{"formula": "Tl-doped 4H-SiC (P6₃mc, 3.0×10²¹ cm⁻³, 6.25% of C sites substituted)", "case": "periodic array of neutral dopants, site beside 4 Si (hexagonal), at the undoped r2SCAN lattice, site symmetry 3m, no spin-orbit coupling", "xc": "TASK on r²SCAN geometries", "remark": "not checked against measurements; the structure may be peculiar to so small a cell; another form is close in energy, and other methods may prefer it", "mean energy of the Tl p level in the conduction band relative to the VBM [eV]": 3.48, "bottom of the Tl p level in the conduction band (above the valence band edge) [eV]": 2.95, "Tl p level top in the CB, measured from the VBM [eV]": 3.94, "percentage filling of the Tl-p level within the conduction band [%]": 0.0, "share on Tl of the Tl p level in the conduction band [%]": 35}